r²SCAN gives the (10-1) surface of monoclinic HfTiO₄ in P2/c, No. 13 (O termination above HfTiO₂) an energy of occupied surface states above the valence band maximum of 0.27 eV and an isotropic surface stress f (tensile positive) of 0.8 N/m.
r²SCAN gives the (01-12) surface of huntite-type LaSc₃(BO₃)₄ (half a plane of O termination above ScB, half a plane of O and O) an energy of occupied surface states above the valence band maximum of 0.36 eV, an onset of empty surface states below the bulk CB edge of 0.31 eV and an isotropic surface stress f (tensile positive) of 1.1 N/m.
r2SCAN+rVV10 gives the (101) surface of orthorhombic Sn₂(BF₄)F₃ in Pnma, No. 62 (2 F termination above B) an energy of occupied surface states above the valence band maximum of 0.13 eV, an onset of empty surface states below the bulk CB edge of 0.11 eV and an isotropic surface stress f (tensile positive) of 0.2 N/m.
r²SCAN predicts that the (120) surface of orthorhombic Li₂CdSiO₄ in Pmn2₁, No. 31 (Li termination above CdO, O and LiO₂) has an energy of occupied surface states above the valence band maximum of 0.21 eV and an isotropic surface stress f (tensile positive) of -0.1 N/m.
r²SCAN predicts that the (01-12) surface of rhombohedral KAuF₆ in R-3m, No. 166 (F termination above 2 F) has an energy of occupied surface states above the valence band maximum of 0.25 eV and an isotropic surface stress f (tensile positive) of 0.3 N/m.
r²SCAN predicts that the (01-12) surface of rhombohedral ScAl(BO₃)₂ in R-3, No. 148 (BO termination above 2 O) has an energy of occupied surface states above the valence band maximum of 0.72 eV and an isotropic surface stress f (tensile positive) of 1.3 N/m.
r²SCAN predicts that the (110) surface of clinopyroxene ZnSiO₃ (O (out of SiO₂) termination above SiO (out of SiO₂) and O) has an energy of occupied surface states above the valence band maximum of 0.83 eV, an onset of empty surface states below the bulk CB edge of 0.11 eV and an isotropic surface stress f (tensile positive) of 0.9 N/m.
r2SCAN+rVV10 predicts that the (101) surface of Rb2WS4 in Pnma (ending in 2 S over Rb) has an energy of occupied surface states above the valence band maximum of 0.42 eV and an isotropic surface stress f (tensile positive) of 0.0 N/m.
r2SCAN+U predicts that the (100) surface of tetragonal CoSb₂O₆ in P4₂/mnm, No. 136 (3 O termination above CoSb₂) has an energy of occupied surface states above the valence band maximum of 0.19 eV and an isotropic surface stress f (tensile positive) of 1.5 N/m.
r2SCAN+U gives the (10-12) surface of trigonal ZnNiPdF₆ in P-31c, No. 163 (2 F termination above 2 F and ZnNi) an energy of occupied surface states above the valence band maximum of 0.39 eV, an onset of empty surface states below the bulk CB edge of 0.81 eV and an isotropic surface stress f (tensile positive) of 1.3 N/m.
r²SCAN gives the (210) surface of InAl3As4 in P-43m (ending in half a plane of InAl over As) an energy of occupied surface states above the valence band maximum of 0.18 eV, an onset of empty surface states below the bulk CB edge of 0.55 eV and an isotropic surface stress f (tensile positive) of 1.6 N/m.
r2SCAN+rVV10 gives the (10-2) surface of KHC2O4 in P21/c (ending in O over C) an energy of occupied surface states above the valence band maximum of 0.56 eV and an isotropic surface stress f (tensile positive) of -0.1 N/m.
r²SCAN predicts that the (0001) surface of trigonal BaPtTeO₆ in P312, No. 149 (half a plane of Ba termination above 3 O) has an energy of occupied surface states above the valence band maximum of 0.12 eV and an isotropic surface stress f (tensile positive) of -0.5 N/m.
r²SCAN gives the (100) surface of tetragonal TiGeO₄ in I-4m2, No. 119 (TiGeO₄ termination above TiGeO₄) an energy of occupied surface states above the valence band maximum of 0.18 eV and an isotropic surface stress f (tensile positive) of -0.7 N/m.
r²SCAN gives the (30-2) surface of TaNbO5 in P21/c (ending in half a plane of O over half a plane of O and NbO) an energy of occupied surface states above the valence band maximum of 0.71 eV, an onset of empty surface states below the bulk CB edge of 0.11 eV and an isotropic surface stress f (tensile positive) of 0.7 N/m.
r²SCAN predicts that the (101) surface of itsiite (Ba₂CaSi₄B₂O₁₄) (SiO termination above O) has an energy of occupied surface states above the valence band maximum of 1.43 eV, an onset of empty surface states below the bulk CB edge of 1.27 eV and an isotropic surface stress f (tensile positive) of 0.7 N/m.
r²SCAN predicts that the (100) surface of monoclinic Ca₃Al₂N₄ in P2₁/c, No. 14 (Ca termination above N) has an energy of occupied surface states above the valence band maximum of 0.35 eV, an onset of empty surface states below the bulk CB edge of 0.80 eV and an isotropic surface stress f (tensile positive) of 1.6 N/m.
r2SCAN+U gives the (210) surface of tetragonal MnSb₂O₄ in P4₂/mbc, No. 135 (half a plane of Mn termination above SbO₂) an energy of occupied surface states above the valence band maximum of 0.27 eV, an onset of empty surface states below the bulk CB edge of 0.13 eV and an isotropic surface stress f (tensile positive) of 0.3 N/m.
r²SCAN predicts that the (010) surface of orthorhombic Sr₂C₃ in Fdd2, No. 43 (Sr termination above C) has an energy of occupied surface states above the valence band maximum of 0.24 eV, an onset of empty surface states below the bulk CB edge of 0.12 eV and an isotropic surface stress f (tensile positive) of 0.3 N/m.
r²SCAN gives the (110) surface of tetragonal BaO₂ (BaO₂ termination above BaO₂) an energy of occupied surface states above the valence band maximum of 0.24 eV and an isotropic surface stress f (tensile positive) of 1.3 N/m.
r²SCAN gives the (11-20) surface of hexagonal La₃AgSnS₇ in P6₃, No. 173 (La termination above S) an energy of occupied surface states above the valence band maximum of 0.58 eV, an onset of empty surface states below the bulk CB edge of 0.67 eV and an isotropic surface stress f (tensile positive) of 0.5 N/m.
r²SCAN predicts that the (021) surface of post-perovskite MgGeO₃ in Cmcm, No. 63 (half a plane of Ge termination above O) has an energy of occupied surface states above the valence band maximum of 0.42 eV, an onset of empty surface states below the bulk CB edge of 0.22 eV and an isotropic surface stress f (tensile positive) of -1.5 N/m.
r²SCAN gives the (100) surface of CuAlO(AsO4) in P21/c (ending in Cu over O) an energy of occupied surface states above the valence band maximum of 0.16 eV, an onset of empty surface states below the bulk CB edge of 0.18 eV and an isotropic surface stress f (tensile positive) of 1.0 N/m.
r²SCAN gives the (100) surface of GaAlTeO6 in P42nm (ending in 3 O over GaAlTe) an energy of occupied surface states above the valence band maximum of 0.54 eV, an onset of empty surface states below the bulk CB edge of 0.11 eV and an isotropic surface stress f (tensile positive) of 1.5 N/m.